| Compound | Space group | Theory | Remark | Result |
|---|---|---|---|---|
| SnGaCu4 | Cmcm, #63 | r2SCAN meta-GGA | - | calculated Eg 0.00 eV |
| Ru5TaZr2B2 | P4/mbm, #127 | r2SCAN meta-GGA | - | minimum ruthenium–boron bond distance d_min 2.22 Å; minimum tantalum–ruthenium bond distance d_min 2.66 Å; minimum zirconium–boron bond distance d_min 2.72 Å |
| MgCa2 | Cmcm, #63 | r2SCAN meta-GGA | - | reflectivity for light of wavelength 450 nm 62 %; reflectivity for light of wavelength 550 nm 65 %; reflectivity for light of wavelength 633 nm 64 %; reflectivity for light of wavelength 650 nm 64 % |
| Zn3Co4V | I4/mmm, #139 | r2SCAN meta-GGA | - | mean Bader atomic volume of vanadium 9.7 Å^3; mean Bader atomic volume of cobalt 12.4 Å^3; mean Bader atomic volume of zinc 11.5 Å^3 |
| MgCaCs2P2 | P-4m2, #115 | r2SCAN+rVV10 | - | electron density-of-states effective mass 0.45 m_0; effective density of states at the conduction band edge at 300 K 7.6e+18 cm⁻³; energy offset of the second conduction band from the first 0.63 eV; effective mass of a hole (m*h) 2.9 m_0; effective hole mass for density of states calculations 6.9 m_0; valence-band effective DOS at 300 K 4.6e+20 cm⁻³ |
| Y5PTe5 | C2/m | r2SCAN+rVV10 | - | ΔHf -1.71 eV atom⁻¹ |
| Pd3NaH2 | Cmmm, #65 | r2SCAN meta-GGA | metallic, and in good metals electrons carry most of the heat | Pugh ratio (K/G) 3.24; longitudinal speed of sound 4.38 km/s; shear-wave speed cs 2.04 km/s; vm 2.30 km/s; characteristic Debye temperature Θ 305 K; minimum lattice thermal conductivity 0.93 W m-1 K-1 |
| Ir4Mg8La | I4/mmm, #139 | r2SCAN meta-GGA | - | ΔHf -0.35 eV atom⁻¹ |
| Ag2KSbS3 | P-1, #2 | r2SCAN meta-GGA | - | elastic modulus c45 0.5 GPa; elastic modulus c46 2.0 GPa; elastic modulus c56 0.1 GPa |
| SnNi6Cr | P4/mmm, #123 | r2SCAN meta-GGA | - | bulk elastic modulus 191 GPa |
| Hf2ScTe4 | C2/m, #12 | r2SCAN+rVV10 | - | average net Bader charge per Sc atom 1.55 e; average net Bader charge per Hf atom 1.51 e; average net Bader charge per Te atom -1.14 e |
| ZnRb2Cs2P2 | R-3m, #166 | r2SCAN+rVV10 | - | volume 39.8 Å³/atom |